Computed values

hexagonal Lu₃NiGa₅ [#189]; r2SCAN; net magnetization 0.00 μB per atom
monoclinic Ba₃Cd₂Sb₄ [#12]; r2SCAN; ρ_calc 5.83 g/cm3; cohesion energy 3.02 eV per atom; total density of states (TDOS) at EF 0.113 per eV per atom
ScTi2Al5 [P4/mmm], (001) surface; PBEsol; γ_surf 1.53 J/m2
tetragonal Zr₄NiCu [#97], (332) surface, no spin; r2SCAN; γ_surf 1.84 J/m2